DFT results

## orthorhombic SrLaNiSn (Pnma), (101)-oriented surface
r2SCAN results
remark: on (101), next to La, Sn and Sr
dissociative chemisorption energy of N₂ with fragments on neighbouring sites at the r²SCAN level: -4.15 eV

## tetragonal PbMg₃₈O₃₉ (I4/m)
r2SCAN results
theoretical bandgap energy: 3.58 eV

## tetragonal GaAlSb₂ (P4̄m2)
r2SCAN+rVV10 results
D_calc: 4.90 g/cm³
E_hull (compound itself excluded from the hull): 4 meV atom⁻¹
cohesive energy: 3.31 eV per atom

## Ti2TaN3 (Immm)
r2SCAN results
magnetization M: 0.00 μB per atom

## hexagonal KTiAs₂ (P6₃/mmc)
r2SCAN results
D_calc: 4.08 g/cm³
E_hull (compound itself excluded from the hull): 152 meV atom⁻¹
cohesive energy: 3.49 eV per atom
N(EF): 0.43 per eV per atom

## Li8Ga2As2S3 (P-3m1)
r2SCAN results
theoretical bandgap energy: 1.40 eV

## orthorhombic Sc₃CoPt₂ (Cmmm)
r2SCAN results
D_calc: 9.45 g/cm³
E_hull (compound itself excluded from the hull): 2 meV atom⁻¹
cohesive energy: 5.70 eV per atom
N(EF): 0.42 per eV per atom

## orthorhombic Sr₂BeO₃ (Cmce)
r2SCAN+rVV10 results
magnetization M: 0.00 μB per atom